PBEsol gives Ni₈PtPd₃ (C2/m, No. 12) a DOS near EF (about ±0.4 eV) of 1.499 states/eV per atom, a spin polarization near the Fermi level of -58.81 % and a highest spin moment of any atom of 0.778 μB.

PBE gives WSiC2 (Pm) (+1.5% uniaxial strain along [010]) a DOS near EF (about ±0.4 eV) of 0.353 states/eV per atom, a total energy per atom referenced to zero strain of 2.172 meV atom⁻¹ and a uniaxial stress (tension positive) of 4.117 GPa.